DFT-HSE06 run on Cd1 Pb3 S2 Te2 (space group Pmmm) (remark: doubtful: the cell and its end members may not have kept one structure) finished: energy of mixing ΔE_mix (reference states: Pb3CdS4 and Pb3CdTe4, both in space group Pmmm) = 116.0 meV/atom